First-principles data

(101)-oriented α-cristobalite SiO2 with a single-silanol surface concentration of 4.9 × 10¹⁴ cm⁻², Br atom (in a molecule with no bond to the surface; bonded to 3 F) of intact adsorbed BrF3, areal coverage of 0.61 per square nanometer by HSE06 ΔSCF on r2SCAN+rVV10 geometries (remark: its lab check passed, but had no case like this; less sure, as electrons probably drifted into a level that the hole pulls down) => Br 3d5/2 binding energy (referenced to the vacuum level of the adsorbate-free surface, calibrated to one measured line) 81.03 eV